Relaxed structures from a DFT study of P on As's site at the Ga core of the perfect 60° dislocation in GaAs (F-43m)

They can include metastable forms and reference structures, such as a clean host or a free molecule. Learned potentials proposed many of the starting structures, and made any amorphous part.

The defect in the dipole's cell (As287Ga288P, charge -1, net moment 1 μB), relaxed in r2SCAN:
576
Lattice="18.9511 -19.7375 -0.8986 22.6495 19.7375 0.508 0 0 16.0337" pbc="T T T"
As 24.844 -0.421 -0.227
As 23.014 -3.706 0.013
Ga 18.333 -2.883 0
Ga 25.318 -2.857 0.011
Ga 23.18 -6.168 0.139
As 16.098 -3.758 0.087
As 20.646 -16.86 0.208
Ga 23.024 -16.025 0.206
As 23.189 -13.557 0.235
As 25.606 -10.27 0.229
Ga 20.923 -9.453 0.221
As 20.873 -6.993 0.162
As 27.957 -6.909 0.201
Ga 16.264 -6.199 0.223
As 30.32 -3.402 0.152
Ga 16.104 -16.044 0.259
As 16.267 -13.588 0.324
Ga 25.552 -12.762 0.251
Ga 18.571 -12.746 0.263
As 18.619 -10.289 0.266
Ga 27.952 -9.428 0.268
Ga 30.293 -5.959 0.257
Ga 14.063 -9.488 0.385
As 14.009 -7.065 0.39
Ga 11.645 -3.022 0.416
As 11.139 -0.646 0.386
As 11.781 -10.298 0.511
Ga 32.856 -2.711 0.472
Ga 9.473 -6.373 0.623
As 33.409 -0.278 0.62
Ga 35.851 0.441 0.648
As 7.16 -7.052 0.728
As 9.471 -3.99 0.745
As 40.44 -0.442 0.661
As 36.439 2.86 0.825
Ga 5.171 -2.859 0.877
Ga 1.205 0.441 1.047
Ga 32.133 3.948 0.994
Ga 34.436 7.031 0.957
As 5.712 -0.442 1.072
Ga 8.137 0.329 1.068
As 8.822 2.743 1.138
As 32.126 6.342 1.06
As 29.888 3.13 1.194
Ga 29.812 10.277 1.171
Ga 11.357 3.452 1.266
As 11.314 6.005 1.25
Ga 13.65 6.928 1.328
Ga 27.553 7.089 1.269
As 13.655 9.45 1.273
As 27.515 9.506 1.276
Ga 16.001 10.273 1.348
As 16.063 12.759 1.348
Ga 25.331 13.586 1.347
Ga 25.449 3.727 1.428
As 18.405 6.149 1.413
As 25.313 6.178 1.366
Ga 20.713 6.977 1.413
As 20.669 9.439 1.38
Ga 22.975 10.275 1.358
As 23.028 12.733 1.382
Ga 18.424 13.554 1.394
As 25.504 16.039 1.42
As 14.445 -0.546 1.548
As 16.253 2.834 1.468
As 23.208 2.858 1.52
Ga 18.557 3.683 1.5
As 18.623 16.017 1.451
Ga 20.997 16.859 1.462
Ga 16.674 0.384 1.674
Ga 23.633 0.419 1.735
As 21.371 -0.441 1.754
As 28.267 -0.358 1.758
As 19.519 -3.718 2.026
Ga 21.795 -2.882 1.988
As 26.605 -3.651 2.059
Ga 14.931 -2.933 2.073
Ga 28.955 -2.759 2.106
Ga 30.254 0.908 2.057
Ga 19.527 -16.026 2.217
Ga 22.034 -12.735 2.239
As 22.09 -10.269 2.228
Ga 24.421 -9.45 2.223
As 17.419 -7.017 2.227
As 24.388 -6.975 2.16
Ga 19.696 -6.173 2.159
Ga 26.715 -6.128 2.183
As 17.189 -16.887 2.251
As 19.704 -13.567 2.26
Ga 15.172 -12.737 2.344
As 29.117 -10.311 2.291
Ga 17.478 -9.464 2.275
As 31.471 -6.872 2.295
As 15.195 -10.301 2.374
Ga 12.868 -6.271 2.412
Ga 33.85 -6.111 2.441
As 12.749 -3.857 2.399
Ga 10.636 -9.529 2.54
As 34.009 -3.627 2.477
As 10.612 -7.129 2.599
Ga 36.444 -2.859 2.554
As 36.944 -0.426 2.644
Ga 39.335 0.417 2.656
Ga 32.561 0.717 2.742
Ga 6.073 -6.212 2.758
Ga 8.461 -3.098 2.792
As 6.159 -3.78 2.855
Ga 35.449 3.778 2.857
As 35.532 6.203 2.942
As 2.279 -0.416 3.042
As 33.16 3.075 2.979
As 9.05 -0.73 3.094
Ga 4.654 0.436 3.074
As 5.206 2.864 3.105
Ga 7.653 3.622 3.137
Ga 30.995 7.102 3.093
As 30.963 9.507 3.15
Ga 28.764 3.912 3.219
As 7.759 6.115 3.161
Ga 10.138 6.896 3.233
As 12.666 2.705 3.309
As 28.71 6.318 3.253
Ga 12.485 10.333 3.253
Ga 26.393 10.301 3.299
As 26.424 12.739 3.337
Ga 13.144 0.233 3.429
As 26.6 2.911 3.445
Ga 14.987 3.636 3.427
As 14.876 6.123 3.356
As 21.884 6.154 3.424
Ga 17.206 6.964 3.401
Ga 24.166 6.996 3.375
As 17.178 9.441 3.361
As 24.113 9.448 3.356
Ga 19.508 10.26 3.383
As 19.572 12.725 3.395
Ga 21.901 13.559 3.394
Ga 24.433 16.889 3.438
As 19.769 2.855 3.531
Ga 22.046 3.697 3.511
As 22.1 16.017 3.455
As 17.904 -0.446 3.724
Ga 20.168 0.407 3.72
Ga 27.051 0.493 3.728
As 24.827 -0.434 3.789
As 23.017 -3.708 4.021
Ga 18.336 -2.882 4.008
Ga 25.326 -2.87 4.023
Ga 23.18 -6.171 4.149
As 16.099 -3.757 4.095
As 20.641 -16.86 4.212
Ga 23.022 -16.026 4.212
As 23.187 -13.558 4.242
As 25.605 -10.273 4.238
Ga 20.924 -9.454 4.23
As 20.872 -6.993 4.171
As 27.957 -6.915 4.212
Ga 16.265 -6.198 4.232
As 30.338 -3.429 4.189
Ga 16.113 -16.042 4.272
As 16.27 -13.586 4.334
Ga 25.551 -12.764 4.259
Ga 18.573 -12.744 4.273
As 18.62 -10.288 4.275
Ga 27.952 -9.433 4.277
Ga 30.301 -5.982 4.275
Ga 14.064 -9.487 4.395
As 14.01 -7.064 4.399
Ga 11.644 -3.024 4.424
As 11.139 -0.648 4.395
As 11.781 -10.297 4.522
Ga 32.883 -2.738 4.484
Ga 9.472 -6.376 4.631
As 40.425 -0.437 4.65
As 7.16 -7.058 4.737
As 33.513 -0.321 4.702
Ga 35.917 0.437 4.678
As 9.47 -3.992 4.753
As 36.452 2.864 4.843
Ga 5.171 -2.858 4.884
Ga 1.196 0.441 5.045
Ga 32.131 3.954 5.026
Ga 34.437 7.033 4.971
As 5.714 -0.441 5.079
Ga 8.138 0.33 5.076
As 8.823 2.744 5.146
As 32.126 6.347 5.077
As 29.891 3.118 5.215
Ga 29.813 10.269 5.179
Ga 11.357 3.453 5.274
As 11.313 6.005 5.258
Ga 13.649 6.928 5.335
Ga 27.57 7.054 5.288
As 13.654 9.451 5.28
As 27.523 9.481 5.286
As 16.061 12.761 5.35
As 18.404 6.148 5.42
As 25.316 6.177 5.379
Ga 20.711 6.977 5.42
As 20.668 9.439 5.388
Ga 16 10.273 5.353
Ga 22.973 10.273 5.366
As 23.028 12.731 5.389
Ga 18.422 13.557 5.398
Ga 25.329 13.591 5.351
As 25.504 16.042 5.426
As 16.251 2.833 5.475
As 23.22 2.856 5.532
Ga 18.555 3.682 5.508
Ga 25.462 3.731 5.453
As 18.62 16.021 5.45
Ga 20.995 16.862 5.465
As 14.445 -0.546 5.554
Ga 16.675 0.384 5.679
As 21.374 -0.441 5.768
As 28.275 -0.357 5.801
Ga 23.637 0.417 5.761
As 19.52 -3.717 6.034
Ga 21.797 -2.882 5.997
As 26.607 -3.654 6.074
Ga 14.93 -2.933 6.081
Ga 28.955 -2.765 6.128
Ga 30.28 0.891 6.073
Ga 19.534 -16.024 6.227
Ga 22.037 -12.734 6.248
As 22.091 -10.269 6.236
Ga 24.421 -9.451 6.232
As 17.418 -7.017 6.236
As 24.388 -6.976 6.169
Ga 19.696 -6.172 6.168
Ga 26.716 -6.132 6.193
As 17.199 -16.885 6.262
As 19.707 -13.566 6.269
As 29.116 -10.314 6.301
Ga 17.479 -9.464 6.284
As 31.473 -6.883 6.312
Ga 15.174 -12.736 6.355
As 15.195 -10.301 6.384
Ga 12.867 -6.271 6.421
As 12.748 -3.858 6.408
Ga 33.855 -6.125 6.451
As 34.02 -3.644 6.494
Ga 10.635 -9.531 6.551
As 10.611 -7.131 6.608
Ga 36.456 -2.867 6.564
As 36.99 -0.438 6.665
Ga 39.365 0.417 6.669
Ga 6.072 -6.211 6.763
Ga 8.46 -3.097 6.799
Ga 32.584 0.719 6.756
As 6.158 -3.778 6.863
Ga 35.45 3.78 6.872
As 2.275 -0.415 7.043
As 33.162 3.077 7.004
As 35.533 6.204 6.955
As 9.049 -0.729 7.103
Ga 4.652 0.436 7.078
As 5.204 2.864 7.112
Ga 7.652 3.621 7.144
Ga 30.992 7.099 7.112
As 7.758 6.113 7.169
Ga 10.137 6.894 7.241
As 30.962 9.504 7.162
As 12.666 2.705 7.317
Ga 28.8 3.852 7.3
As 28.723 6.275 7.278
Ga 12.486 10.326 7.265
Ga 26.389 10.31 7.293
As 26.422 12.745 7.338
Ga 13.146 0.233 7.436
Ga 14.987 3.637 7.435
As 14.875 6.125 7.365
As 21.881 6.155 7.43
Ga 17.205 6.965 7.409
Ga 24.163 6.995 7.386
As 17.177 9.442 7.367
As 24.112 9.448 7.363
Ga 19.507 10.26 7.389
As 19.57 12.726 7.4
Ga 21.9 13.561 7.4
Ga 24.433 16.89 7.444
As 19.767 2.855 7.537
As 26.608 2.902 7.469
Ga 22.044 3.698 7.517
As 22.099 16.02 7.459
As 17.897 -0.448 7.73
Ga 20.158 0.407 7.727
As 24.847 -0.43 7.811
Ga 27.084 0.491 7.793
As 23.018 -3.708 8.03
Ga 18.333 -2.883 8.015
Ga 25.326 -2.868 8.039
As 16.098 -3.758 8.103
As 20.647 -16.859 8.222
Ga 23.025 -16.025 8.221
As 25.606 -10.273 8.247
Ga 20.925 -9.453 8.239
As 20.872 -6.993 8.179
As 27.957 -6.916 8.223
Ga 16.263 -6.2 8.24
Ga 23.179 -6.17 8.158
As 30.337 -3.431 8.205
Ga 16.119 -16.042 8.282
As 16.273 -13.586 8.343
As 23.189 -13.558 8.251
Ga 25.552 -12.764 8.268
Ga 18.576 -12.744 8.282
As 18.621 -10.288 8.283
Ga 27.952 -9.433 8.287
Ga 30.3 -5.98 8.287
Ga 14.061 -9.491 8.404
As 14.008 -7.067 8.407
Ga 11.644 -3.022 8.433
As 11.139 -0.647 8.402
As 11.778 -10.304 8.531
Ga 32.885 -2.749 8.491
Ga 9.472 -6.373 8.639
As 7.159 -7.052 8.743
As 40.449 -0.441 8.661
As 33.541 -0.339 8.693
Ga 35.942 0.433 8.684
As 9.47 -3.99 8.761
Ga 5.169 -2.857 8.892
As 36.459 2.863 8.853
Ga 34.429 7.023 8.984
As 5.708 -0.44 9.087
Ga 8.134 0.329 9.084
Ga 1.21 0.441 9.055
Ga 32.1 3.928 9.053
As 32.118 6.327 9.091
As 8.821 2.744 9.155
Ga 29.81 10.277 9.185
As 29.91 2.989 9.296
Ga 11.356 3.452 9.283
As 11.313 6.005 9.268
Ga 13.649 6.928 9.346
Ga 27.552 7.087 9.27
As 13.654 9.451 9.293
As 27.514 9.505 9.28
As 18.403 6.15 9.428
As 25.314 6.171 9.385
Ga 20.711 6.978 9.428
As 20.668 9.44 9.395
Ga 16.002 10.269 9.363
Ga 22.973 10.277 9.372
As 23.026 12.735 9.396
As 16.064 12.754 9.361
Ga 18.425 13.552 9.407
Ga 25.329 13.59 9.359
As 25.501 16.042 9.435
As 16.251 2.834 9.483
As 23.211 2.857 9.538
Ga 18.555 3.684 9.515
Ga 25.459 3.717 9.473
As 18.629 16.014 9.46
Ga 21.002 16.86 9.474
As 14.445 -0.546 9.562
Ga 16.674 0.384 9.687
As 21.361 -0.443 9.77
Ga 23.619 0.417 9.76
As 28.306 -0.348 9.865
As 19.516 -3.719 10.041
Ga 21.792 -2.884 10.003
As 26.605 -3.654 10.084
Ga 14.931 -2.932 10.089
Ga 28.952 -2.749 10.142
Ga 19.537 -16.025 10.236
As 22.091 -10.27 10.245
Ga 24.42 -9.451 10.241
As 17.418 -7.017 10.244
As 24.386 -6.978 10.178
Ga 19.695 -6.174 10.176
Ga 26.712 -6.128 10.203
As 17.204 -16.885 10.271
As 19.708 -13.566 10.278
Ga 22.037 -12.735 10.257
As 29.117 -10.312 10.311
Ga 17.479 -9.463 10.292
As 31.471 -6.872 10.328
Ga 15.176 -12.735 10.362
As 15.196 -10.3 10.392
Ga 12.868 -6.269 10.429
As 12.749 -3.856 10.416
Ga 33.856 -6.126 10.46
As 34.029 -3.649 10.499
Ga 10.634 -9.526 10.557
As 10.611 -7.127 10.615
Ga 36.465 -2.868 10.571
Ga 30.275 0.84 10.559
As 37.02 -0.443 10.667
Ga 39.382 0.415 10.673
Ga 6.072 -6.21 10.772
Ga 8.46 -3.097 10.808
Ga 32.687 0.69 10.759
As 6.157 -3.777 10.871
Ga 35.459 3.78 10.885
As 33.174 3.073 11.015
As 35.538 6.204 10.964
As 9.049 -0.729 11.111
As 2.274 -0.414 11.059
Ga 4.651 0.436 11.091
As 5.205 2.864 11.122
Ga 30.98 7.111 11.11
Ga 7.652 3.622 11.154
Ga 28.756 3.946 11.221
As 7.759 6.115 11.178
As 30.961 9.514 11.166
As 12.666 2.705 11.326
As 28.69 6.346 11.261
Ga 10.138 6.896 11.251
Ga 12.484 10.332 11.277
Ga 26.39 10.307 11.304
As 26.422 12.743 11.347
Ga 13.146 0.234 11.444
Ga 14.987 3.636 11.443
As 14.876 6.124 11.374
As 21.882 6.155 11.438
Ga 17.206 6.965 11.418
Ga 24.163 7 11.388
As 17.178 9.442 11.378
As 24.11 9.452 11.37
Ga 19.508 10.261 11.399
As 19.571 12.726 11.412
Ga 21.9 13.562 11.411
As 19.764 2.855 11.546
As 26.616 2.874 11.47
Ga 22.04 3.697 11.525
As 22.098 16.021 11.473
Ga 24.432 16.89 11.455
As 17.897 -0.448 11.739
Ga 20.158 0.408 11.735
As 24.788 -0.437 11.813
Ga 27.035 0.42 11.817
As 23.006 -3.714 12.037
Ga 18.334 -2.883 12.024
Ga 25.307 -2.867 12.039
As 16.098 -3.757 12.111
As 20.646 -16.86 12.233
Ga 23.024 -16.025 12.231
Ga 20.923 -9.455 12.247
As 20.869 -6.996 12.188
As 27.96 -6.906 12.23
Ga 16.265 -6.198 12.249
Ga 23.175 -6.174 12.166
As 30.343 -3.392 12.215
Ga 16.121 -16.041 12.292
As 23.189 -13.557 12.261
Ga 25.553 -12.761 12.277
Ga 18.576 -12.745 12.29
As 18.62 -10.289 12.292
As 25.607 -10.269 12.256
Ga 27.953 -9.426 12.296
Ga 30.298 -5.953 12.301
As 16.274 -13.587 12.351
Ga 14.064 -9.486 12.412
As 14.009 -7.063 12.415
Ga 11.644 -3.022 12.441
As 11.138 -0.646 12.41
As 11.781 -10.293 12.538
Ga 32.918 -2.726 12.494
Ga 9.472 -6.373 12.647
As 40.434 -0.438 12.683
As 33.633 -0.344 12.715
Ga 35.99 0.422 12.691
As 7.16 -7.052 12.752
As 9.47 -3.989 12.769
Ga 5.17 -2.858 12.901
As 36.469 2.857 12.861
Ga 32.107 3.967 13.044
Ga 34.433 7.037 12.987
As 5.711 -0.441 13.097
Ga 8.136 0.33 13.093
Ga 1.202 0.44 13.071
As 32.12 6.358 13.089
As 8.822 2.744 13.163
As 29.842 3.2 13.232
Ga 29.81 10.277 13.194
Ga 11.357 3.452 13.291
As 11.314 6.005 13.276
Ga 27.551 7.086 13.291
As 13.655 9.45 13.3
As 27.514 9.505 13.297
Ga 30.259 0.821 13.421
Ga 25.456 3.73 13.44
As 18.404 6.15 13.437
As 25.309 6.18 13.39
Ga 13.65 6.928 13.354
Ga 20.712 6.978 13.436
As 20.669 9.44 13.405
Ga 16.002 10.272 13.374
Ga 22.974 10.276 13.382
As 23.027 12.734 13.406
As 16.063 12.759 13.375
Ga 18.424 13.555 13.419
Ga 25.329 13.589 13.368
As 25.503 16.041 13.444
As 16.251 2.834 13.492
As 23.212 2.858 13.545
Ga 18.555 3.683 13.524
As 18.623 16.019 13.477
Ga 20.997 16.863 13.487
As 14.445 -0.546 13.571
Ga 16.674 0.384 13.696
As 21.351 -0.444 13.786
P 28.259 -0.313 13.799
Ga 23.607 0.415 13.777
Ga 21.79 -2.884 14.012
As 19.515 -3.721 14.051
As 26.602 -3.63 14.083
Ga 14.931 -2.932 14.098
Ga 28.913 -2.646 14.102
Ga 19.535 -16.024 14.247
Ga 24.424 -9.445 14.249
As 24.392 -6.968 14.185
Ga 19.694 -6.175 14.184
Ga 26.72 -6.112 14.207
As 17.202 -16.886 14.283
As 19.709 -13.565 14.287
Ga 22.038 -12.732 14.265
As 22.093 -10.266 14.253
As 29.117 -10.312 14.318
Ga 17.475 -9.468 14.301
As 17.416 -7.02 14.253
As 31.474 -6.875 14.328
Ga 15.165 -12.745 14.368
As 15.192 -10.307 14.399
Ga 12.868 -6.269 14.438
As 12.749 -3.856 14.424
Ga 33.854 -6.116 14.473
As 34.014 -3.637 14.524
Ga 10.635 -9.526 14.566
As 10.611 -7.126 14.624
Ga 36.45 -2.864 14.588
Ga 32.412 0.68 14.61
As 36.995 -0.439 14.71
Ga 39.365 0.415 14.704
Ga 6.073 -6.21 14.782
Ga 8.461 -3.097 14.816
As 6.159 -3.778 14.88
Ga 35.416 3.757 14.873
As 33.129 3.021 14.989
As 35.524 6.188 14.964
As 9.05 -0.729 15.119
As 2.275 -0.416 15.069
Ga 4.652 0.435 15.1
As 5.205 2.864 15.131
Ga 30.985 7.111 15.121
Ga 7.652 3.621 15.162
As 7.759 6.114 15.187
As 30.961 9.514 15.176
As 12.667 2.705 15.335
Ga 28.741 3.925 15.258
As 28.7 6.332 15.285
Ga 10.138 6.896 15.259
Ga 12.485 10.331 15.282
Ga 26.389 10.311 15.317
As 14.877 6.124 15.382
As 21.881 6.156 15.447
Ga 17.207 6.965 15.427
Ga 24.162 6.998 15.397
As 17.179 9.442 15.387
As 24.112 9.45 15.38
Ga 19.509 10.26 15.408
As 19.572 12.726 15.421
As 26.422 12.745 15.358
Ga 21.901 13.56 15.42
Ga 13.146 0.234 15.454
As 26.591 2.904 15.461
Ga 14.988 3.636 15.453
Ga 22.042 3.7 15.529
As 22.099 16.019 15.481
Ga 24.433 16.888 15.465
As 19.766 2.855 15.555
Ga 20.154 0.407 15.748
Ga 27.089 0.486 15.689
As 17.894 -0.448 15.751
